Crystal & System & Theory & Shortest Mn-N distance to the leaving ligand in the reactant [Å] & Longest Mn-N distance to the leaving ligand in the reactant [Å] & Total Wiberg-Mayer bond order to the leaving ligand & Bader charge on the leaving ligand in the reactant [e] & Electronic dissociation energy to unrelaxed fragments [kJ/mol] \\
\hline
the gas-phase reaction Mn(Me-amd)2 → Mn(Me-amd) + Me-amd & Me-amd: N,N'-dimethylacetamidinato & PBE0-D3(BJ) & 2.104 & 2.109 & 0.62 & -0.71 & 397 \\